First-principles data

SiO2 on Si(001) (model 2), Si atom (bonded to 3 O at 1.61 to 1.62 Å and 1 Si at 2.43 Å; 1.3 Å from the defect's centre; 4.4 Å into the amorphous SiO2 from the interface) at an O vacancy (charge 0; 3.9 Å into the amorphous SiO2 from the interface) in a stack by HSE06 (remark: one small model of the interface) => intrinsic-atomic-orbital (IAO) charge of Si (ground state) 1.41 e